Q: What does SOGGA11-X give for a neutral O vacancy in Cs2OsO2F4 in C2/m (36-atom cell) (remark: doubtful)?
A: The calculated max. energy gap near EF is 3.750 eV.

Q: What does HSEsol give for the (001) Ca₂MgO₃ surface in Immm (19.5 Å film)?
A: The calculated Eg^dir is 3.239 eV.

Task: estimate the r2SCAN result for Ca₄MgCdP₂As₂ in Cm.
Answer: volume per atom 24.7 Å³/atom

Q: What does PBEsol give for Pt substituting for Al in chalcopyrite CuAlS2 in I-42d (1 in 8) (remark: doubtful: the moment doesn't fit the electron count, so bands are partly filled on this k-mesh)?
A: The total spin magnetic moment of the cell is 1.538 Bohr magnetons and the maximum site-projected spin moment is 0.405 Bohr magnetons.